PBEsol run on (101) surface of α-cristobalite SiO2 with 4.9 Q³ silanols/nm², band of the symmetric C-H stretch of CH3 bonded to C (mixed with the symmetric C-H stretch of CH2 bonded to two C; one mode per cell) at the reacting site after the step O-H* + Si(nPr)Cl3 → O-Si(nPr)Cl2* + HCl, in-plane cell area of 1.6 nm² (remark: the product may have lower forms) finished: mean length of the stretching bonds = 1.103 Å